DFT results

With PBEsol, we obtain for RaSrSTe [R3m] a static dielectric constant of 13.3.